{"formula": "wurtzite AlN", "sg": "P63mc", "case": "Hf on Al's site next to Y on Al's site, charge -1, spin 1, about Cs symmetry, nucleus: N with 3 Al at 1.86 to 1.88 Å, 1 Hf at 2.12 Å and 1 Y at 2.97 Å, 2.12 Å from the atom with the most spin", "xc": "HSE06", "isotropic ¹⁴N hyperfine coupling a [MHz]": 4.27, "axial ¹⁴N hyperfine coupling b (A∥ = a + 2b) [MHz]": -0.88, "quadrupole coupling eQVzz/h of ¹⁴N [MHz]": -0.94, "field-gradient asymmetry η": 0.19, "net spin on the atom (in its Voronoi cell) [electrons]": 0.102, "net s spin on the atom (in its PAW sphere) [electrons]": 0.003}